Calculated properties

We ran r2SCAN+rVV10 on a sheet of WSnS4 (Cm) (4 layers) (remark: doubtful: the result may have an error that comes from the set-up or the analysis) and found that its workfunction is 6.03 eV.
When the AlMnSi(110) surface (I4mm) (thickness t = 6.4 Å) is calculated with rVV10, the workfunction is 4.52 eV.
When the AlAg₈(100) surface (I4/mmm) (thickness t = 12.8 Å) is calculated with r2SCAN+D4, the workfunction is 4.13 eV.
When a (100) film of Cu₅NiPt₄ (approximately 13 Å thick, indexed in the ordered unit cell, with Ag on the outermost Cu sites) is calculated with BLYP, the workfunction is 4.24 eV.